DFT results

* Cu2HfS3 in Pnma, no spin: r2SCAN+rVV10 ΔE_f -1.02 eV/atom
* Sc3RhO6 in Ia-3: r2SCAN+rVV10 crystallographic density D_x 4.81 g/cc, formation energy with respect to competing phases 30 meV/atom, E_coh 6.68 eV/atom
* NaNiO2 (sodium nickel oxide) in P3121, trigonal, (0001) facet: r²SCAN E_surf 0.83 J/m2
* TiAsO3 in P-1, triclinic: r2SCAN+U+rVV10 ΔE_f -2.25 eV/atom